First-principles data

Crystal  Space group  System  Theory  Remark  Result
Bi2PbPo4  #166  2D slab, 1 layer  DFT (LDA)  -  electron affinity 4.35 eV
ZnPd6La2  #164  -  PET-OMAD-S (machine-learned potential)  without LO-TO splitting  highest zone-center phonon 248 cm-1